L12 MnNi3, Si-for-Ni substitution (Si_{Ni}), 1 in 24; PET-OMat-S (machine-learned potential); substitution energy -1.27 eV
LaIr2SnGe in Cmme, Pt-for-Ir substitution (Pt_{Ir}) (5-fold site), 1 in 12; HSE; substitution energy -0.86 eV
GeSi3 in Pm, Sb substituting for Ge (next to 3 Ge and 1 Si), 1 in 8; SevenNet-l3i5 (machine-learned potential); substitution energy 0.77 eV
Nb2Ru2Au in P4/mbm, Ni substituting for Au, 1 in 6; HSE; substitution energy 0.82 eV
ordered In0.4Al0.6P0.4As0.6 in Cm, Be-for-Al substitution (Be_{Al}) (next to 1 As and 3 P), 1 in 15; r²SCAN; substitution energy 1.54 eV
TiCo2Al5 in I4/mmm, Ru-for-Co substitution (Ru_{Co}), 1 in 8; TM (remark: doubtful: it includes the strain energy of another functional's geometry); substitution energy 0.12 eV
rhombohedral KFrCl2 in R-3m, #166, Rb replacing K, substitution level 1/7; PET-MAD-S 1.6 (machine-learned potential); substitution energy -0.01 eV
In4Ga3As3Sb4 in P1, Cd-for-In substitution (Cd_{In}) (site 1 of 4), 1 in 8; r²SCAN (remark: doubtful); substitution energy 0.54 eV
barium tungstate in C2/c, Si-for-O substitution (Si_{O}), 1 in 16; vdW-DF-cx (remark: doubtful: it includes the strain energy of another functional's geometry); substitution energy 7.21 eV
ordered Cd0.625Hg0.375Se0.5Te0.5 in Pm, Ag-for-Hg substitution (Ag_{Hg}) (site 1 of 3), 1 in 6; r2SCAN+SOC (remark: doubtful: it includes the strain energy of another functional's geometry); substitution energy 0.64 eV
CoPt4Ni3Si8 in Pm, Zn substituting for Pt (site 1 of 4), 1 in 8; rev-vdW-DF2 (remark: doubtful: it includes the strain energy of another functional's geometry); substitution energy 2.26 eV
ordered LiSn0.5Ge0.5S2 in Cm, Bi-for-Sn substitution (Bi_{Sn}), 1 in 4; WC (remark: doubtful: it includes the strain energy of another functional's geometry); substitution energy 1.14 eV